Computed values

KNaIrF6 (P312, trigonal) by DFT (r2SCAN) → iridium site moment 0.53 μ_B, fluorine site moment 0.04 μ_B
Na2CrRh2Se6 (C2/m) by DFT (r2SCAN) → chromium site moment 2.88 μ_B, rhodium site moment -0.05 μ_B
FeU3(PO4)6 (R3, rhombohedral) by r2SCAN+U → iron site moment 4.13 μ_B
MnNi7Bi2As2 (I4/mmm, tetragonal) by DFT (r2SCAN) → manganese site moment 3.64 μ_B, arsenic site moment -0.03 μ_B
CoPd12Zn3 (P4/mmm, tetragonal) by DFT (r2SCAN) → cobalt site moment 2.30 μ_B
Ba6PtN (P-31m, trigonal) by r2SCAN+rVV10 → barium site moment 0.03 μ_B, nitrogen site moment 0.05 μ_B
Sc4CoAg3 (P4/mmm, tetragonal) by DFT (r2SCAN) → cobalt site moment 1.48 μ_B
V4MoFe3 (Pmmm, orthorhombic) by DFT (r2SCAN) → molybdenum site moment 0.47 μ_B
InCmBr6 (C2, monoclinic) by r2SCAN+rVV10 → site-projected magnetic moment of curium 6.74 μ_B
ordered Cs0.5Li0.5PuS2 (Cmcm, orthorhombic) by r2SCAN+rVV10 → plutonium site moment 4.72 μ_B
Ba3Mn2ScO9 (P63/mmc, hexagonal) by r2SCAN+U → manganese site moment 2.52 μ_B
Co2Ni5Pd2 (C2/m, monoclinic) by DFT (r2SCAN) → cobalt site moment 2.10 μ_B, palladium site moment 0.28 μ_B
Ni3BrCl7 (Cm, monoclinic) by r2SCAN+U+rVV10 → bromine site moment 0.06 μ_B
CoNi14In (Amm2) by DFT (r2SCAN) → cobalt site moment 1.83 μ_B, indium site moment -0.03 μ_B
CaY (P4/nmm, tetragonal) by DFT (r2SCAN) → yttrium site moment 0.25 μ_B
Y3Fe3Bi (P63/m, hexagonal) by DFT (r2SCAN) → yttrium site moment -0.21 μ_B, iron site moment 2.66 μ_B, bismuth site moment 0.05 μ_B
K4Co(PO4)2 (C2/m, monoclinic) by r2SCAN+U → cobalt site moment 2.64 μ_B
RbU(PO4)2 (P-3m1) by r2SCAN+U → uranium site moment 0.89 μ_B
Na3In3CrBr8 (C2/m) by r2SCAN+U+rVV10 → chromium site moment 3.61 μ_B
PtCrTiO6 (P42nm, tetragonal) by DFT (r2SCAN) → platinum site moment -0.04 μ_B, chromium site moment 1.82 μ_B, titanium site moment 0.05 μ_B
K4Ru2H7P4O18 (P21/c, monoclinic) by DFT (r2SCAN) → ruthenium site moment 1.06 μ_B
Ni5Pd2Pt5 (C2/m, monoclinic) by DFT (r2SCAN) → palladium site moment 0.31 μ_B
CmVO3 (Pnma) by r2SCAN+U → site-projected magnetic moment of curium 6.36 μ_B, vanadium site moment -1.50 μ_B
CuMnSb2Se5 (Cmc21) by r2SCAN+rVV10 → copper site moment -0.08 μ_B, manganese site moment 4.00 μ_B